According to MS-PBEl, BaRh₂Ga in R3̄m has a formation enthalpy of -0.44 eV/atom.
At the DFT-PBEsol level, BaCuAl₂ in R3̄m shows a formation enthalpy of -0.21 eV/atom.
According to r²SCAN+SOC, Ga₄AlN₄Sb in Imm2 (remark: doubtful: it includes the strain energy of another functional's geometry) has a formation enthalpy of -0.36 eV/atom.
According to optB86b-vdW, AuSCl in P1̄ has a formation enthalpy of -0.28 eV/atom.